Computed values

At the r2SCAN+rVV10 level, Ca2GeBr6 in #162 (temp. 300 K) shows a 100 × F_cubic/F_harmonic at classical thermal displacements of 25, a percentage contribution of four-phonon processes to the scattering of heat-carrying phonons of 14 and a coherences' conductivity κC as a percentage of total lattice thermal conductivity of 12.

According to r2SCAN+U, Ga2CrMoO6 in #15 (temp. 300 K) has a 100 × F_cubic/F_harmonic at classical thermal displacements of 15, a percentage contribution of four-phonon processes to the scattering of heat-carrying phonons of 3 and a coherences' conductivity κC as a percentage of total lattice thermal conductivity of 1.

At the r2SCAN+rVV10 level, InTe in R3m (at 300 K) shows a 100 × F_cubic/F_harmonic at classical thermal displacements of 20, a percentage contribution of four-phonon processes to the scattering of heat-carrying phonons of 16 and a coherences' conductivity κC as a percentage of total lattice thermal conductivity of 0.00.

According to r2SCAN+U, LaCoTeO6 in #149 (temp. 600 K) has a 100 × F_cubic/F_harmonic at classical thermal displacements of 19, a percentage contribution of four-phonon processes to the scattering of heat-carrying phonons of 9 and a coherences' conductivity κC as a percentage of total lattice thermal conductivity of 7.

According to r2SCAN+rVV10, Zn3In2Se6 in R3 (at 300 K) has a 100 × F_cubic/F_harmonic at classical thermal displacements of 20, a percentage contribution of four-phonon processes to the scattering of heat-carrying phonons of 9 and a coherences' conductivity κC as a percentage of total lattice thermal conductivity of 2.

According to r2SCAN+rVV10, In2Te2S in Imm2 (at 300 K) has a 100 × F_cubic/F_harmonic at classical thermal displacements of 20, a percentage contribution of four-phonon processes to the scattering of heat-carrying phonons of 22 and a coherences' conductivity κC as a percentage of total lattice thermal conductivity of 1.

According to r2SCAN+rVV10, BaZnTiSe4 in #125 (temp. 600 K) has a 100 × F_cubic/F_harmonic at classical thermal displacements of 26, a percentage contribution of four-phonon processes to the scattering of heat-carrying phonons of 14 and a coherences' conductivity κC as a percentage of total lattice thermal conductivity of 15.

According to DFT-r2SCAN, YBS3 in #14 (temp. 300 K) has a 100 × F_cubic/F_harmonic at classical thermal displacements of 16, a percentage contribution of four-phonon processes to the scattering of heat-carrying phonons of 5 and a coherences' conductivity κC as a percentage of total lattice thermal conductivity of 9.

At the DFT-r2SCAN level, AuCrS4 in P2/m (at 600 K) shows a 100 × F_cubic/F_harmonic at classical thermal displacements of 23, a percentage contribution of four-phonon processes to the scattering of heat-carrying phonons of 9 and a coherences' conductivity κC as a percentage of total lattice thermal conductivity of 1.

At the DFT-r2SCAN level, melilite-type Sm2Be2GeO7 (temp. 300 K) shows a 100 × F_cubic/F_harmonic at classical thermal displacements of 15, a percentage contribution of four-phonon processes to the scattering of heat-carrying phonons of 4 and a coherences' conductivity κC as a percentage of total lattice thermal conductivity of 6.

According to DFT-r2SCAN, Nd2SiO5 in P21/c (at 300 K) has a 100 × F_cubic/F_harmonic at classical thermal displacements of 13, a percentage contribution of four-phonon processes to the scattering of heat-carrying phonons of 6 and a coherences' conductivity κC as a percentage of total lattice thermal conductivity of 14.

At the DFT-r2SCAN level, CaIn2O4 in Cmcm (at 600 K) shows a 100 × F_cubic/F_harmonic at classical thermal displacements of 23, a percentage contribution of four-phonon processes to the scattering of heat-carrying phonons of 21 and a coherences' conductivity κC as a percentage of total lattice thermal conductivity of 18.